| crystal | space group | functional | DOS near EF (about ±0.2 eV) [states/eV per atom] |
|---|---|---|---|
| orthorhombic RuMoGe2Si2 | Amm2 | DFT (PBEsol) | 0.557 |